Calculated properties

With r²SCAN+D3(BJ), we obtain for a free-standing 2D crystal of monoclinic HfSSe in P2_1/m, #11 (number of layers: 1) an electron affinity of 4.97 eV.

Calculations on a free-standing 2D crystal of In3GaTe3Se with HSE06 hybrid DFT (remark: doubtful) yield an electron affinity of 4.16 eV.

Calculations on the orthorhombic Fr4RbBr5 (100) surface in Immm, #71 (thickness t = 10.2 Å) with HISS yield an electron affinity of 1.43 eV.

With HSE06 hybrid DFT, we obtain for the tetragonal Ag2ClBr (110) surface in I-42d, #122 (thickness t = 8.5 Å) an electron affinity of 4.56 eV.

With r²SCAN+D4, we obtain for the tetragonal MgZn2Te3 (100) surface in I-4m2, #119 (thickness t = 4.4 Å) an electron affinity of 3.01 eV.

With HSE06+D3(BJ), we obtain for a sheet of Pt5Se7Te3 in Cm (1 layer) (remark: doubtful: this k-mesh is coarse for a metal) an electron affinity of 4.45 eV.

Calculations on the monoclinic Cs2BaI4 (010) surface in C2/m, #12 (thickness t = 10.2 Å) with r2SCAN meta-GGA yield an electron affinity of 1.76 eV.

With DFT (PBEsol), we obtain for the orthorhombic Sc4GaN5 (001) surface in Immm, #71 (thickness t = 7.8 Å) an electron affinity of 2.80 eV.

With HSE06 hybrid DFT, we obtain for the monoclinic Pb5CdS6 (010) surface in C2/m, #12 (thickness t = 6.2 Å) an electron affinity of 4.21 eV.

With optB88-vdW, we obtain for the trigonal SrBi2O6 (11-20) surface in P-31m, #162 (thickness t = 5.6 Å) an electron affinity of 6.49 eV.

With vdW-DF-cx, we obtain for a free-standing 2D crystal of monoclinic Sb4S3Te3 in P2/m, #10 (3-layer-thick film) (remark: doubtful: the cells may differ in a second way, such as a distortion that only some of them made, so their differences needn't come from the stated change) an electron affinity of 4.97 eV.

Calculations on the monoclinic MgY2HfO6 (010) surface in P2_1/c, #14 (thickness t = 11.3 Å) with r2SCAN meta-GGA yield an electron affinity of 2.26 eV.

Calculations on a sheet of TeS2 in C2 (4 layers) with rev-vdW-DF2 yield an electron affinity of 4.31 eV.

Calculations on the tetragonal Cs2TeCl4Br2 (100) surface in I4/mmm, #139 (thickness t = 15.1 Å) with HSE06 hybrid DFT yield an electron affinity of 3.54 eV.

Calculations on the (11-20) surface of NaLiO2 in P63/mmc (6.6 Å film) with WC yield an electron affinity of 1.53 eV.

With HSE06 hybrid DFT, we obtain for sulfur replacing tellurium (site 1 of 3) in a sheet of WMoSeTe3 (1/18 substitution) (remark: doubtful) an electron affinity of 3.78 eV.